Compound, System, Theory, Remark, ¹⁷O QCC (C_Q) [MHz]
amorphous InGaZnO4 of low density (4.75 g/cm³), "O atom (bonded to 1 In, 1 Ga and 1 Zn; 3.20 Å from the defect) at interstitial H (charge -1; as H on metal; nearest metals Zn at 1.7 Å, In at 2.1 Å, Zn at 2.9 Å, In at 2.9 Å and Ga at 3.3 Å)", HSE06 on r²SCAN geometries, such values missed their lab check; a learned potential made the glass; usually not the lowest form at this charge, 5.04